Simulation summary

At the HISS + transition-state theory with r2SCAN prefactors level, V_O defect in amorphous In-Ga-Zn oxide, In/Ga/Zn = 4/2/3 (independent structural model 3 with 168 atoms) (remark: a learned potential made the glass; not checked against measurements; corrected for the glass's own relaxation) shows a log₁₀(D / cm² s⁻¹) in charge state +2 at 100 °C of -24.8, a log₁₀(D / cm² s⁻¹) in charge state +2 at 200 °C of -19.7, a log₁₀(D / cm² s⁻¹) in charge state +2 at 300 °C of -16.4 and a log₁₀(D / cm² s⁻¹) in charge state +2 at 400 °C of -14.1.
At the HISS + transition-state theory with r2SCAN prefactors level, interstitial H in amorphous In-Ga-Zn oxide (In:Ga:Zn = 1:4:1) (174-atom sample no. 4) (remark: a learned potential made the glass; the activation energy is too high, to judge by measurements) shows a log₁₀(D / cm² s⁻¹) in charge state +1 at 100 °C of -24.4, a log₁₀(D / cm² s⁻¹) in charge state +1 at 200 °C of -19.7, a log₁₀(D / cm² s⁻¹) in charge state +1 at 300 °C of -16.7 and a log₁₀(D / cm² s⁻¹) in charge state +1 at 400 °C of -14.6.
At the HISS + transition-state theory with r2SCAN prefactors level, H interstitial in low-density amorphous InGaZnO4 (4.75 g/cm³) (independent structural model 2 with 168 atoms) (remark: a learned potential made the glass; the activation energy is too high, to judge by measurements) shows a log₁₀(D / cm² s⁻¹) in charge state +1 at 100 °C of -24.3, a log₁₀(D / cm² s⁻¹) in charge state +1 at 200 °C of -19.4, a log₁₀(D / cm² s⁻¹) in charge state +1 at 300 °C of -16.3 and a log₁₀(D / cm² s⁻¹) in charge state +1 at 400 °C of -14.1.
According to HSE06 + transition-state theory with r2SCAN prefactors, missing oxygen atom in amorphous Ga-Zn oxide with an Ga-to-Zn atomic ratio of 1:2 (independent structural model 5 with 156 atoms) (remark: a learned potential made the glass; not checked against measurements) has a log₁₀(D / cm² s⁻¹) in charge state +2 at 100 °C of -21.5, a log₁₀(D / cm² s⁻¹) in charge state +2 at 200 °C of -16.8, a log₁₀(D / cm² s⁻¹) in charge state +2 at 300 °C of -13.8 and a log₁₀(D / cm² s⁻¹) in charge state +2 at 400 °C of -11.7.